Simulation summary

At the LDA level, Cd substituting for Ga (site 3 of 3) in InGa5Sb6 (P-4m2) (1 in 10) (remark: doubtful: it includes the strain energy of another functional's geometry) shows a substitution energy E_sub of 0.7 eV.

At the r2SCAN+SOC level, the neutral point defect Ptᵢ in PdPtGe (P6₃mc) (simulation box of 36 atoms) shows a density of states within about 0.4 eV of the Fermi energy of 0.339 states/eV per atom.

At the HSE06 level, B substituting for C (site 4 of 4) in Ti4Ta3NbC8 (P-1) (1 in 16) (remark: doubtful: it includes the strain energy of another functional's geometry) shows a substitution energy E_sub of 0.5 eV.

At the PBEsol level, the (110) surface plane of MgZr₂Mo (P4/mmm) (9.6 Å thick layer) shows a surface formation energy of 1.8 J/m².

At the GFN1-xTB (tight binding) level, the point defect Ta_Nb in 1T-NbS₂ (P3̄m1) (1 of 9 replaced) (remark: doubtful: it relaxed to a cell whose proportions differ from the given one's by over 8%) shows a density of states within about 0.4 eV of the Fermi energy of 0.868 states/eV per atom.

According to PBEsol+D3(BJ), an atomically thin sheet of CaI₂ (R3̄m) (4L) has an electron affinity (EA) of 2.9 eV.

At the MACE-MPA-0+D3(BJ) (machine-learned potential) level, Cs2MgCl4 (I4/mmm) shows a Voigt–Reuss–Hill shear modulus of 9.46 GPa, an aggregate Young's modulus Y (VRH) of 24.81 GPa, an elastic constant C11 of 40.17 GPa, an elastic constant C12 of 13.10 GPa, an elastic constant C13 of 12.71 GPa and an elastic constant C33 of 40.56 GPa.

According to PBEsol+DMFT, Co₈FeRu₅Ni₂ (I4̄2m) has a largest persistent d-electron local moment in the paramagnet of 1.203 μB, a max. instantaneous d moment of 2.132 μB and a m*/m_band of 1.815.